Simulation summary

a tetragonal AlInAs$_{2}$ (100) [zincblende (110)]/perovskite LaLuO$_{3}$ (100) stack, coincidence cell 3 was studied in r2SCAN+rVV10, where its interface separation energy equals 1.97 J m⁻², its closest atomic contact across the interface equals 1.77 Å and its interface dipole equals 1.66 eV.